Computed values

MACE-MPA-0 (machine-learned potential) gives Cd₄BeTe₅ [R3m] (under uniaxial strain of -1% in the [0001] direction) a strain energy per atom of 0.621 meV/atom and a uniaxial stress (tension positive) of -0.584 GPa.